Simulation summary

When orthorhombic Sc$_5$Cr (Cmmm, #65) is calculated with AM05 (remark: not the ground state; doubtful: it includes the strain energy of another functional's geometry), the ΔH$_f$ is 0.18 eV/atom.
When orthorhombic Ce$_2$FeCo$_3$P$_4$ (C222, #21) is calculated with optB86b-vdW (remark: doubtful: it includes the strain energy of another functional's geometry), the ΔH$_f$ is -1.02 eV/atom.